GaN(10-10) with one OH on each top Ga and one H on each top N, recoil ejection of NH from the surface, kick along the outward normal to the group NH as a whole, which has 3 N-Ga bonds to the surface and whose N lies 2.22 Å below the highest atom, 0.99 nm² cell at 0 K, one trajectory after a recoil of 8.318 eV
functional: r2SCAN molecular dynamics
NH restoring force (t = 5.36 fs): 5.36 eV/Å
NH restoring force (t = 11.88 fs): 6.65 eV/Å
NH restoring force (t = 20.65 fs): 3.24 eV/Å
NH restoring force (t = 36.99 fs): 0.18 eV/Å
NH restoring force (t = 55.36 fs): 0.68 eV/Å
NH restoring force (t = 80.17 fs): 0.25 eV/Å